We ran LDA on C-face 3C-SiC(111) with a mixed termination of 1/3 CN, 1/3 NC and 1/3 P under −2.5% strain (remark: counted from the hydrogen-terminated face) and found that its induced surface stress is -4.72 N/m.